Computed values

initially bare Ge(100), with buckled dimers (p(2×2)), then modified (added O: 1.6 per nm²), recoil ejection of GeO from the surface, kick along the outward normal to the group GeO as a whole with ligands that it shared with its neighbours, which has 3 Ge-Ge, 1 Ge-O and 1 O-Ge bonds to the surface and whose Ge lies 0.82 Å below the highest atom, 1.28 nm² cell at 0 K by r2SCAN molecular dynamics (remark: not checked against measurements) -> outward translational energy of desorbed GeO (estimated, 6.565 eV recoil) 0.04 eV, outward translational energy of desorbed GeO (estimated, 7.292 eV recoil) 0.60 eV, outward translational energy of desorbed GeO (estimated, 7.819 eV recoil) 0.96 eV